DFT results

amorphous In-Zn-O with In:Zn = 1:2, O atom (bonded to 1 In and 3 Zn; 3.56 Å from the defect) at interstitial H (charge -1; as a hydroxyl; nearest metals Zn at 2.5 Å, Zn at 2.7 Å, In at 2.8 Å, Zn at 2.8 Å and In at 3.1 Å) by r2SCAN meta-GGA (remark: not checked against measurements; a learned potential made the glass; it may ionize in a larger cell; metals trap two of the electrons, and in HSE06 such forms are almost never as stable as charge +1; includes a lasting rearrangement of the glass; without the cell's charged background, about 0.2 eV higher per unit of positive charge; with the core hole its sign may differ) -> initial-state O 1s binding-energy shift (relative to its element's mean in the defect-free film) 0.03 eV, initial-state O 1s binding-energy shift (relative to the same atom without the defect) 0.08 eV
amorphous Ga-Zn-O with Ga:Zn = 1:1, O atom (of a hydroxyl; neighbours Ga at 1.93 Å (which has 5 O), Zn at 1.98 Å (4 O), Zn at 2.31 Å (5 O); H at 0.972 Å; 0.97 Å from the defect) at interstitial H (charge -1; as a hydroxyl; nearest metals Zn at 2.4 Å, Ga at 2.4 Å, Zn at 2.4 Å, Zn at 2.6 Å and Ga at 3.2 Å) by r2SCAN meta-GGA (remark: not checked against measurements; a learned potential made the glass; metals trap two of the electrons; includes a lasting rearrangement of the glass; without the cell's charged background, about 0.2 eV higher per unit of positive charge; with the core hole its sign may differ) -> initial-state O 1s binding-energy shift (relative to its element's mean in the defect-free film) 0.92 eV, initial-state O 1s binding-energy shift (relative to the same atom without the defect) 0.45 eV
amorphous In-Ga-O with In:Ga = 1:5, O atom (bonded to 3 Ga; to 1 In and 3 Ga without the defect; 2.37 Å from the defect) at an O vacancy (charge +2; the missing O was bonded to 1 In and 2 Ga; nearest metals Ga at 1.7 Å, Ga at 2.3 Å, In at 2.5 Å, Ga at 3.0 Å and Ga at 3.2 Å) by r2SCAN meta-GGA (remark: not checked against measurements; a learned potential made the glass; without the cell's charged background, about 0.2 eV higher per unit of positive charge; with the core hole its sign may differ) -> initial-state O 1s binding-energy shift (relative to its element's mean in the defect-free film) 0.54 eV, initial-state O 1s binding-energy shift (relative to the same atom without the defect) 0.20 eV
amorphous Ga-Zn-O with Ga:Zn = 5:1, O atom (bonded to 3 Ga; 3.12 Å from the defect) at interstitial H (charge +1; as a hydroxyl; nearest metals Ga at 2.3 Å, Ga at 2.4 Å, Ga at 2.5 Å, Ga at 2.6 Å and Ga at 3.4 Å) by r2SCAN meta-GGA (remark: not checked against measurements; a learned potential made the glass; includes a lasting rearrangement of the glass; without the cell's charged background, about 0.2 eV higher per unit of positive charge; with the core hole its sign may differ) -> initial-state O 1s binding-energy shift (relative to its element's mean in the defect-free film) 0.72 eV, initial-state O 1s binding-energy shift (relative to the same atom without the defect) 0.00 eV
amorphous In-Ga-O with In:Ga = 2:1, O atom (bonded to 3 In; 3.45 Å from the defect) at an O vacancy (charge 0; the missing O was bonded to 4 In; nearest metals In at 1.8 Å, In at 1.9 Å, In at 2.4 Å, In at 2.5 Å and Ga at 3.5 Å) by r2SCAN meta-GGA (remark: not checked against measurements; a learned potential made the glass; with the core hole its sign may differ) -> initial-state O 1s binding-energy shift (relative to its element's mean in the defect-free film) -0.45 eV, initial-state O 1s binding-energy shift (relative to the same atom without the defect) -0.10 eV
a-In–Ga–Zn–O with cation ratio In:Ga:Zn = 4:1:1, O atom (bonded to 2 In and 1 Ga; 4.00 Å from the defect) at an O vacancy holding one H (charge -1; as H on metal; the missing O was bonded to 4 In; nearest metals In at 1.9 Å, In at 1.9 Å, In at 2.2 Å, In at 2.7 Å and In at 3.9 Å) by r2SCAN meta-GGA (remark: not checked against measurements; a learned potential made the glass; it may ionize in a larger cell; metals trap two of the electrons, and in HSE06 such forms are almost never as stable as charge +1; without the cell's charged background, about 0.2 eV higher per unit of positive charge; with the core hole its sign may differ) -> initial-state O 1s binding-energy shift (relative to its element's mean in the defect-free film) 0.05 eV, initial-state O 1s binding-energy shift (relative to the same atom without the defect) 0.07 eV
low-density amorphous InGaZnO₄ (5.53 g/cm³), O atom (bonded to 1 Ga and 2 Zn; 3.72 Å from the defect) at an O vacancy with one H 3.2 Å away (charge -1; as H on metal; the missing O was bonded to 3 In and 1 Ga; the metals nearest to the vacant site are Zn at 1.4 Å, In at 1.8 Å, In at 2.3 Å, Ga at 3.0 Å and Ga at 3.5 Å) by r2SCAN meta-GGA (remark: not checked against measurements; a learned potential made the glass; metals trap two of the electrons, and in HSE06 such forms are almost never as stable as charge +1; includes a lasting rearrangement of the glass; without the cell's charged background, about 0.2 eV higher per unit of positive charge; with the core hole its sign may differ) -> initial-state O 1s binding-energy shift (relative to its element's mean in the defect-free film) -0.24 eV, initial-state O 1s binding-energy shift (relative to the same atom without the defect) -0.18 eV
a-In–Ga–Zn–O with cation ratio In:Ga:Zn = 2:1:1, O atom (bonded to 3 In and 1 Zn; to 3 In and 1 Ga without the defect; 2.68 Å from the defect) at an O vacancy holding two H (charge 0; as two H on metals; the missing O was bonded to 1 In, 2 Ga and 1 Zn; nearest metals Ga at 1.7 Å, Zn at 1.8 Å, In at 2.2 Å, Ga at 3.1 Å and In at 3.7 Å) by r2SCAN meta-GGA (remark: not checked against measurements; a learned potential made the glass; with the core hole its sign may differ) -> initial-state O 1s binding-energy shift (relative to its element's mean in the defect-free film) -0.40 eV, initial-state O 1s binding-energy shift (relative to the same atom without the defect) -0.39 eV
a-In–Ga–Zn–O with cation ratio In:Ga:Zn = 1:4:1, O atom (bonded to 1 In, 1 Ga and 1 Zn; 2.66 Å from the defect) at interstitial H (charge +1; as a hydroxyl; nearest metals Ga at 2.4 Å, In at 2.8 Å, Ga at 2.8 Å, Ga at 3.0 Å and In at 3.1 Å) by r2SCAN meta-GGA (remark: not checked against measurements; a learned potential made the glass; without the cell's charged background, about 0.2 eV higher per unit of positive charge; with the core hole its sign may differ) -> initial-state O 1s binding-energy shift (relative to its element's mean in the defect-free film) -0.23 eV, initial-state O 1s binding-energy shift (relative to the same atom without the defect) 0.19 eV
amorphous In-Ga-Zn oxide (In:Ga:Zn = 2:1:3), O atom (bonded to 1 In and 3 Zn; 2.74 Å from the defect) at an O vacancy holding two H (charge 0; as two H on metals; the missing O was bonded to 3 In and 1 Zn; nearest metals In at 2.0 Å, In at 2.1 Å, Zn at 2.5 Å, In at 2.6 Å and Zn at 3.2 Å) by r2SCAN meta-GGA (remark: not checked against measurements; a learned potential made the glass; with the core hole its sign may differ) -> initial-state O 1s binding-energy shift (relative to its element's mean in the defect-free film) 0.21 eV, initial-state O 1s binding-energy shift (relative to the same atom without the defect) 0.06 eV
Ga₂O₃ in the amorphous state, O atom (bonded to 3 Ga; to 4 Ga without the defect; 3.92 Å from the defect) at interstitial H (charge -1; as H on metal; nearest metals Ga at 1.6 Å, Ga at 1.9 Å, Ga at 2.9 Å, Ga at 3.0 Å and Ga at 3.4 Å) by r2SCAN meta-GGA (remark: not checked against measurements; a learned potential made the glass; usually not the lowest form at this charge; includes a lasting rearrangement of the glass; without the cell's charged background, about 0.2 eV higher per unit of positive charge; with the core hole its sign may differ) -> initial-state O 1s binding-energy shift (relative to its element's mean in the defect-free film) 0.17 eV, initial-state O 1s binding-energy shift (relative to the same atom without the defect) -0.32 eV
a-In–Ga–Zn–O with cation ratio In:Ga:Zn = 3:2:1, O atom (bonded to 2 In and 1 Ga; 2.06 Å from the defect) at an O vacancy with one H 2.0 Å away (charge -1; as H on metal; the missing O was bonded to 3 In and 1 Ga; the metals nearest to the vacant site are Ga at 1.8 Å, In at 1.8 Å, In at 2.2 Å, In at 2.4 Å and Ga at 3.8 Å) by r2SCAN meta-GGA (remark: not checked against measurements; a learned potential made the glass; it may ionize in a larger cell; metals trap two of the electrons, and in HSE06 such forms are almost never as stable as charge +1; without the cell's charged background, about 0.2 eV higher per unit of positive charge; with the core hole its sign may differ) -> initial-state O 1s binding-energy shift (relative to its element's mean in the defect-free film) 0.44 eV, initial-state O 1s binding-energy shift (relative to the same atom without the defect) 0.32 eV
amorphous In-Ga-O with In:Ga = 1:2, O atom (bonded to 3 Ga; 3.08 Å from the defect) at an O vacancy (charge +2; the missing O was bonded to 1 In and 2 Ga; nearest metals In at 2.4 Å, Ga at 2.5 Å, Ga at 2.6 Å, Ga at 2.8 Å and Ga at 3.2 Å) by r2SCAN meta-GGA (remark: not checked against measurements; a learned potential made the glass; includes a lasting rearrangement of the glass; without the cell's charged background, about 0.2 eV higher per unit of positive charge; with the core hole its sign may differ) -> initial-state O 1s binding-energy shift (relative to its element's mean in the defect-free film) 0.64 eV, initial-state O 1s binding-energy shift (relative to the same atom without the defect) 0.29 eV
a-In–Ga–Zn–O with cation ratio In:Ga:Zn = 3:1:2, O atom (bonded to 3 In and 2 Zn; 4.00 Å from the defect) at an O vacancy holding one H (charge -1; as H on metal; the missing O was bonded to 1 In and 2 Zn; nearest metals Zn at 1.8 Å, In at 1.9 Å, Zn at 1.9 Å, In at 3.1 Å and Ga at 3.5 Å) by r2SCAN meta-GGA (remark: not checked against measurements; a learned potential made the glass; it may ionize in a larger cell; metals trap two of the electrons, and in HSE06 such forms are almost never as stable as charge +1; without the cell's charged background, about 0.2 eV higher per unit of positive charge; with the core hole its sign may differ) -> initial-state O 1s binding-energy shift (relative to its element's mean in the defect-free film) -0.01 eV, initial-state O 1s binding-energy shift (relative to the same atom without the defect) -0.15 eV
amorphous In-Zn-O with In:Zn = 5:1, O atom (bonded to 3 In and 1 Zn; 2.59 Å from the defect) at an O vacancy holding one H (charge +1; as H on metal; the missing O was bonded to 2 In and 1 Zn; nearest metals Zn at 1.9 Å, In at 2.2 Å, In at 2.6 Å, Zn at 2.7 Å and In at 3.3 Å) by r2SCAN meta-GGA (remark: not checked against measurements; a learned potential made the glass; includes a lasting rearrangement of the glass; without the cell's charged background, about 0.2 eV higher per unit of positive charge; with the core hole its sign may differ) -> initial-state O 1s binding-energy shift (relative to its element's mean in the defect-free film) 0.38 eV, initial-state O 1s binding-energy shift (relative to the same atom without the defect) 0.15 eV
amorphous In-Ga-O with In:Ga = 1:1, O atom (bonded to 2 In and 1 Ga; 1.60 Å from the defect) at interstitial H (charge -1; as a hydroxyl; nearest metals Ga at 2.3 Å, Ga at 2.5 Å, In at 2.5 Å, In at 3.2 Å and In at 3.2 Å) by r2SCAN meta-GGA (remark: not checked against measurements; a learned potential made the glass; metals trap two of the electrons, and in HSE06 such forms are almost never as stable as charge +1; includes a lasting rearrangement of the glass; without the cell's charged background, about 0.2 eV higher per unit of positive charge; with the core hole its sign may differ) -> initial-state O 1s binding-energy shift (relative to its element's mean in the defect-free film) -0.59 eV, initial-state O 1s binding-energy shift (relative to the same atom without the defect) -0.19 eV
amorphous Ga-Zn oxide (Ga:Zn = 1:5), O atom (bonded to 1 Ga and 2 Zn; 2.91 Å from the defect) at an O vacancy holding two H (charge +2; as one H on metal and a hydroxyl; the missing O was bonded to 1 Ga and 3 Zn; nearest metals Ga at 1.8 Å, Zn at 1.9 Å, Zn at 2.5 Å, Ga at 3.2 Å and Zn at 3.2 Å) by r2SCAN meta-GGA (remark: not checked against measurements; a learned potential made the glass; without the cell's charged background, about 0.2 eV higher per unit of positive charge; with the core hole its sign may differ) -> initial-state O 1s binding-energy shift (relative to its element's mean in the defect-free film) 0.24 eV, initial-state O 1s binding-energy shift (relative to the same atom without the defect) 0.17 eV
amorphous In-Ga-Zn oxide (In:Ga:Zn = 1:3:6), O atom (bonded to 1 Ga and 3 Zn; 2.65 Å from the defect) at an O vacancy holding one H (charge -1; as H on metal; the missing O was bonded to 2 Ga and 1 Zn; nearest metals Ga at 1.7 Å, Zn at 1.9 Å, Ga at 2.5 Å, Zn at 3.2 Å and Ga at 3.3 Å) by r2SCAN meta-GGA (remark: not checked against measurements; a learned potential made the glass; it may ionize in a larger cell; metals trap two of the electrons, and in HSE06 such forms are almost never as stable as charge +1; without the cell's charged background, about 0.2 eV higher per unit of positive charge; with the core hole its sign may differ) -> initial-state O 1s binding-energy shift (relative to its element's mean in the defect-free film) 0.14 eV, initial-state O 1s binding-energy shift (relative to the same atom without the defect) -0.25 eV
amorphous Ga-Zn-O with Ga:Zn = 1:2, O atom (bonded to 3 Zn; 2.99 Å from the defect) at an O vacancy (charge +2; the missing O was bonded to 1 Ga and 3 Zn; nearest metals Zn at 2.1 Å, Zn at 2.3 Å, Zn at 2.5 Å, Ga at 3.1 Å and Zn at 3.3 Å) by r2SCAN meta-GGA (remark: not checked against measurements; a learned potential made the glass; includes a lasting rearrangement of the glass; without the cell's charged background, about 0.2 eV higher per unit of positive charge; with the core hole its sign may differ) -> initial-state O 1s binding-energy shift (relative to its element's mean in the defect-free film) 0.03 eV, initial-state O 1s binding-energy shift (relative to the same atom without the defect) 0.52 eV
amorphous In-Ga-Zn oxide (In:Ga:Zn = 2:3:1), O atom (bonded to 3 Ga; 2.76 Å from the defect) at interstitial H (charge +1; as a hydroxyl; nearest metals Ga at 2.4 Å, Ga at 2.6 Å, In at 2.7 Å, Ga at 2.8 Å and Ga at 3.0 Å) by r2SCAN meta-GGA (remark: not checked against measurements; a learned potential made the glass; without the cell's charged background, about 0.2 eV higher per unit of positive charge; with the core hole its sign may differ) -> initial-state O 1s binding-energy shift (relative to its element's mean in the defect-free film) 0.15 eV, initial-state O 1s binding-energy shift (relative to the same atom without the defect) 0.00 eV
a-In–Ga–Zn–O with cation ratio In:Ga:Zn = 2:1:2, O atom (bonded to 1 In, 1 Ga and 1 Zn; 3.30 Å from the defect) at interstitial H (charge -1; as a hydroxyl; nearest metals Zn at 2.3 Å, Zn at 2.4 Å, In at 2.4 Å, Zn at 2.5 Å and Ga at 3.3 Å) by r2SCAN meta-GGA (remark: not checked against measurements; a learned potential made the glass; it may ionize in a larger cell; metals trap two of the electrons, and in HSE06 such forms are almost never as stable as charge +1; without the cell's charged background, about 0.2 eV higher per unit of positive charge; with the core hole its sign may differ) -> initial-state O 1s binding-energy shift (relative to its element's mean in the defect-free film) -0.21 eV, initial-state O 1s binding-energy shift (relative to the same atom without the defect) 0.00 eV
amorphous In-Ga-Zn oxide (In:Ga:Zn = 10:1:1), O atom (bonded to 3 In and 1 Zn; 2.79 Å from the defect) at an O vacancy holding one H (charge +1; as H on metal; the missing O was bonded to 4 In; nearest metals In at 2.0 Å, In at 2.5 Å, In at 2.6 Å, In at 3.4 Å and In at 4.2 Å) by r2SCAN meta-GGA (remark: not checked against measurements; a learned potential made the glass; without the cell's charged background, about 0.2 eV higher per unit of positive charge; with the core hole its sign may differ) -> initial-state O 1s binding-energy shift (relative to its element's mean in the defect-free film) 0.37 eV, initial-state O 1s binding-energy shift (relative to the same atom without the defect) 0.07 eV
amorphous In-Ga-O with In:Ga = 3:1, O atom (bonded to 2 In and 1 Ga; 3.27 Å from the defect) at interstitial H (charge -1; as a hydroxyl; nearest metals Ga at 2.3 Å, In at 2.7 Å, In at 2.8 Å, In at 2.9 Å and In at 3.1 Å) by r2SCAN meta-GGA (remark: not checked against measurements; a learned potential made the glass; metals trap two of the electrons, and in HSE06 such forms are almost never as stable as charge +1; includes a lasting rearrangement of the glass; without the cell's charged background, about 0.2 eV higher per unit of positive charge; with the core hole its sign may differ) -> initial-state O 1s binding-energy shift (relative to its element's mean in the defect-free film) -0.24 eV, initial-state O 1s binding-energy shift (relative to the same atom without the defect) -0.09 eV
a-In–Ga–Zn–O with cation ratio In:Ga:Zn = 1:2:1, O atom (bonded to 1 In, 1 Ga and 2 Zn; 3.84 Å from the defect) at an O vacancy (charge +2; the missing O was bonded to 1 In and 2 Zn; nearest metals Zn at 2.0 Å, In at 2.0 Å, Zn at 2.1 Å, Ga at 3.5 Å and In at 3.7 Å) by r2SCAN meta-GGA (remark: not checked against measurements; a learned potential made the glass; includes a lasting rearrangement of the glass; without the cell's charged background, about 0.2 eV higher per unit of positive charge; with the core hole its sign may differ) -> initial-state O 1s binding-energy shift (relative to its element's mean in the defect-free film) 0.55 eV, initial-state O 1s binding-energy shift (relative to the same atom without the defect) 0.36 eV
amorphous In-Zn oxide (In:Zn = 2:1), O atom (bonded to 2 In and 2 Zn; 2.50 Å from the defect) at an O vacancy with one H 4.4 Å away (charge -1; as H on metal; the missing O was bonded to 2 In and 2 Zn; the metals nearest to the vacant site are In at 1.8 Å, In at 2.0 Å, Zn at 2.2 Å, Zn at 3.2 Å and In at 3.5 Å) by r2SCAN meta-GGA (remark: not checked against measurements; a learned potential made the glass; the structure isn't a minimum in HSE06; it may ionize in a larger cell; metals trap two of the electrons, and in HSE06 such forms are almost never as stable as charge +1; without the cell's charged background, about 0.2 eV higher per unit of positive charge; with the core hole its sign may differ) -> initial-state O 1s binding-energy shift (relative to its element's mean in the defect-free film) -0.28 eV, initial-state O 1s binding-energy shift (relative to the same atom without the defect) -0.23 eV
amorphous Ga-Zn oxide (Ga:Zn = 2:1), O atom (bonded to 2 Ga and 1 Zn; 2.81 Å from the defect) at an O vacancy holding one H (charge -1; as H on metal; the missing O was bonded to 2 Ga and 1 Zn; nearest metals Ga at 1.7 Å, Zn at 2.0 Å, Ga at 2.5 Å, Zn at 3.0 Å and Ga at 3.1 Å) by r2SCAN meta-GGA (remark: not checked against measurements; a learned potential made the glass; metals trap two of the electrons; without the cell's charged background, about 0.2 eV higher per unit of positive charge; with the core hole its sign may differ) -> initial-state O 1s binding-energy shift (relative to its element's mean in the defect-free film) -0.09 eV, initial-state O 1s binding-energy shift (relative to the same atom without the defect) 0.01 eV
In₂O₃ in the amorphous state, O atom (bonded to 4 In; 2.85 Å from the defect) at an O vacancy holding one H (charge +1; as H on metal; the missing O was bonded to 4 In; nearest metals In at 2.0 Å, In at 2.4 Å, In at 2.5 Å, In at 2.6 Å and In at 3.4 Å) by r2SCAN meta-GGA (remark: not checked against measurements; a learned potential made the glass; without the cell's charged background, about 0.2 eV higher per unit of positive charge; with the core hole its sign may differ) -> initial-state O 1s binding-energy shift (relative to its element's mean in the defect-free film) -0.03 eV, initial-state O 1s binding-energy shift (relative to the same atom without the defect) -0.03 eV
a-In–Ga–Zn–O with cation ratio In:Ga:Zn = 1:1:2, O atom (bonded to 4 Zn; 3.33 Å from the defect) at interstitial H (charge -1; as a hydroxyl; nearest metals Zn at 2.4 Å, Zn at 2.5 Å, Zn at 2.5 Å, Ga at 2.5 Å and Zn at 2.9 Å) by r2SCAN meta-GGA (remark: not checked against measurements; a learned potential made the glass; it may ionize in a larger cell; metals trap two of the electrons, and in HSE06 such forms are almost never as stable as charge +1; without the cell's charged background, about 0.2 eV higher per unit of positive charge; with the core hole its sign may differ) -> initial-state O 1s binding-energy shift (relative to its element's mean in the defect-free film) -0.02 eV, initial-state O 1s binding-energy shift (relative to the same atom without the defect) -0.03 eV
a-In–Ga–Zn–O with cation ratio In:Ga:Zn = 5:1:6, O atom (bonded to 1 In, 1 Ga and 2 Zn; 2.13 Å from the defect) at an O vacancy holding two H (charge +2; as one H on metal and a hydroxyl; the missing O was bonded to 4 Zn; nearest metals Zn at 1.9 Å, Zn at 1.9 Å, Zn at 2.0 Å, Zn at 2.0 Å and Ga at 3.6 Å) by r2SCAN meta-GGA (remark: not checked against measurements; a learned potential made the glass; without the cell's charged background, about 0.2 eV higher per unit of positive charge; with the core hole its sign may differ) -> initial-state O 1s binding-energy shift (relative to its element's mean in the defect-free film) 0.59 eV, initial-state O 1s binding-energy shift (relative to the same atom without the defect) 0.14 eV
a-In–Ga–Zn–O with cation ratio In:Ga:Zn = 5:1:3, O atom (neighbours Zn at 1.91 Å (which has 4 O), In at 2.08 Å (5 O), Zn at 2.21 Å (4 O), In at 2.25 Å (6 O); 2.56 Å from the defect) at an O vacancy holding one H (charge -1; as H on metal; the missing O was bonded to 3 In and 1 Zn; nearest metals In at 1.6 Å, In at 2.0 Å, Zn at 2.1 Å, In at 2.7 Å and In at 3.4 Å) by r2SCAN meta-GGA (remark: not checked against measurements; a learned potential made the glass; it may ionize in a larger cell; metals trap two of the electrons, and in HSE06 such forms are almost never as stable as charge +1; without the cell's charged background, about 0.2 eV higher per unit of positive charge; with the core hole its sign may differ) -> initial-state O 1s binding-energy shift (relative to its element's mean in the defect-free film) -0.14 eV, initial-state O 1s binding-energy shift (relative to the same atom without the defect) -0.39 eV